Compound	Symmetry	Case	Functional	Remark	Result
crystalline SiGe (F-43m) containing 6.25 Sb_Ge impurities per hundred Ge sites (1.5×10²¹ cm⁻³)	-	ordered alloy supercell, periodic charge-neutral doping, pristine r2SCAN lattice constants, SOC not included	HSE06 on r2SCAN geometries	this method missed its lab check	computed host band gap change from the same number of free electrons alone (jellium countercharge, no dopant atoms) -0.057 eV
aqueous species Au(C$_2$O$_4$)(H$_2$O)$_2$⁺	-	square planar, singlet, ligand bound by 2 carboxyl O; ligand, in any protonation state: oxalate	ωB97M-V/SMD//B3LYP-D4 with 12 explicit outer waters	-	net IAO charge on the outer-sphere waters 0.55 e
coherently strained Ag on Rh(100)	-	-	r2SCAN+rVV10	-	ε = (a$_∥$ − a$_0$)/a$_0$, with a$_0$ from the film's own fcc (100) -7.1 %
CN overlayer on Ni(111)	-	slab area 0.85 × 10⁻¹⁴ cm² per cell	rev-vdW-DF2	-	WF at 4.7 per nm² 5.84 eV; q$_{Bader}$ per adsorbate (average, 4.7 nm⁻²) -0.77 e; WF at 11.8 per nm² 8.85 eV; q$_{Bader}$ per adsorbate (average, 11.8 nm⁻²) -0.39 e
intermetallic NiAl	Pm$\bar{3}$m, #221	step along [001] on the (110) surface, unreconstructed monolayer-high step on vicinal (210) with 6.1 Å wide terraces, second most favorable edge termination in PBEsol at the midpoint of the chemical potential range, 8-fold Ni as its least coordinated atom, Al-deficient by 0.5 atoms per step repeat compared with bulk plus terraces	RPBE on rescaled PBEsol geometries	such dipoles came out smaller than the few measured ones	step-edge dipole p$_{step}$ per unit cell along the step (positive if the work function drops) 0.115 D
fluorine interstitial in a-InGaZnO$_4$	-	fluoride site at q = -1, bond lengths F–Zn 2.03 and 2.06 Å, F–In 2.23 Å, E$_F$ at the CBM, relative to ½F$_2$	r2SCAN	a learned potential made the glass; not checked against measurements; one site in one model	ΔE$_f$ (charge -1) -3.44 eV
gas-phase reaction BCl2(OiPr) → BCl2 + OiPr	-	-	a collision-limit estimate on ωB97M-V//PBE0-D3(BJ)	not checked against measurements	log10 of an upper bound on the high-pressure rate constant in s⁻¹ at 200 °C -44.5; log10 of an upper bound on the high-pressure rate constant in s⁻¹ at 300 °C -33.3; log10 of an upper bound on the high-pressure rate constant in s⁻¹ at 400 °C -25.5
the gas-phase ion-pair formation e⁻ + AlMe(OAc) → Al(OAc)⁺ + CH3⁻ + e⁻	-	-	CCSD(T)//ωB97X-D3(BJ)	not checked against measurements	0 K thermochemical threshold energy 9.73 eV
AlH$_2$F on the (0001) surface of ruthenium	-	-	r2SCAN+rVV10//rev-vdW-DF2	the same calculation in rev-vdW-DF2 missed its lab check on binding energies	Gibbs adsorption energy within the harmonic approximation at 200 °C and 10 Pa -2.77 eV; Gibbs adsorption energy within the harmonic approximation at 300 °C and 10 Pa -2.52 eV; Gibbs adsorption energy within the harmonic approximation at 400 °C and 10 Pa -2.28 eV
unsupported 10-cation-layer (111) slab cleaved from ferroelectric o-ZrO$_2$ (Pca21)	-	polar axis [001], positive face: F⁻ added, negative face: O → F, 1 each per 46 Å²	r2SCAN+rVV10	not checked against measurements	percent change in the distance between cation planes 1 and 2 with respect to the bulk (counting from the positively polarized surface) 0.2 %; percent change in the distance between cation planes 2 and 3 with respect to the bulk (counting from the positively polarized surface) -0.2 %; percent change in the distance between cation planes 3 and 4 with respect to the bulk (counting from the positively polarized surface) -0.1 %; percent change in the distance between cation planes 4 and 5 with respect to the bulk (counting from the positively polarized surface) 0.0 %; percent change in the distance between cation planes 5 and 6 with respect to the bulk (counting from the positively polarized surface) 0.0 %; percent change in the distance between cation planes 6 and 7 with respect to the bulk (counting from the positively polarized surface) 0.0 %
reactant complex of the gas-phase abstraction Al(CH3CH(CH3)O)(CH3)2 + OH → Al(CH3CH(CH3)O)(CH2)(CH3) + H2O	-	spin-1/2 state	PBE0-D3(BJ)//ωB97X-D3(BJ)	not checked against measurements	H − H(separated reactants) at 298 K -212.8 kJ/mol
a-In–Ga–Zn–O with cation ratio In:Ga:Zn = 2:1:2	-	In atom (bonded to 6 O; 3.74 Å from the defect) at interstitial H (charge -1; as a hydroxyl; nearest metals Ga at 2.4 Å, Zn at 2.4 Å, Zn at 2.6 Å, Zn at 2.7 Å and Zn at 2.9 Å)	LAK on r2SCAN geometries	such values missed their lab check, which had only other elements; a learned potential made the glass; metals trap two of the electrons, and in HSE06 such forms are almost never as stable as charge +1; includes a lasting rearrangement of the glass	indium-115 quadrupolar coupling C_Q 237 MHz
amorphous Al$_2$O$_3$ on an amorphous In$_3$GaZn$_2$O$_8$ substrate	-	In atom (bonded to 5 O at 2.00 to 2.34 Å; 2.7 Å into the amorphous In3GaZn2O8 from the interface) in a stack	PBEsol ΔSCF on HSE06 geometries	atoms' shifts narrowly missed their lab check; one small model of the interface	ΔE$_B$(In 3d) referenced to the average line position inside the a-In$_3$GaZn$_2$O$_8$ layer -0.02 eV; initial-state component of the indium 3d chemical shift from the mean peak position inside the amorphous In$_3$GaZn$_2$O$_8$ -0.10 eV; In 3d binding-energy shift due to final-state effects (reference: average line inside the amorphous In$_3$GaZn$_2$O$_8$ film) 0.08 eV
unsupported 8-cation-layer (101) slab cleaved from ferroelectric o-Hf$_{0.5}$Zr$_{0.5}$O$_2$ (Pca21)	-	polar axis c, Hf and Zr in alternate planes, with 1 × (O replaced by N on the positive face and H⁺ added on the negative face) per 37 Å² cell	r2SCAN+rVV10	not checked against measurements	avg. O bond length (O CN = 2, positive polar face) 2.01 Å; average q$_{Bader}$ of O bound to 2 cations (P+ face) -1.29 e; avg. O bond length (O CN = 3, positive polar face) 2.15 Å; average q$_{Bader}$ of O bound to 3 cations (P+ face) -1.33 e
gaseous Sn(allyl)2	-	name: bis(allyl)tin	r2SCAN-D4//ωB97X-D3(BJ)	not checked against measurements	ionization energy without geometry relaxation 7.44 eV; adiabatic IE with rearrangement upon ionization 6.96 eV; adiabatic EA (anion rearranges during geometry optimization) 0.80 eV; VDE of the rearranged anion 1.38 eV
4H-SiC	-	complex of a F dopant on a C site and a P dopant on a Si site, 4H polytype, charge 0, on the Si site with 4 C at 1.89 to 1.90 Å and the C site with 4 Si at 1.89 Å	r2SCAN	such values missed their lab check	initial-state shift in C 1s core-electron binding energy (ΔCEBE) from its perfect-crystal value, for a single atom 3.8 Å from the defect center -0.09 eV; initial-state shift in Si 2p core-electron binding energy (ΔCEBE) from its perfect-crystal value, for a single atom 4.1 Å from the defect center -0.02 eV; initial-state shift in Si 2p core-electron binding energy (ΔCEBE) from its perfect-crystal value, for a single atom 4.2 Å from the defect center 0.05 eV; initial-state shift in C 1s core-electron binding energy (ΔCEBE) from its perfect-crystal value, for a single atom 5.1 Å from the defect center 0.27 eV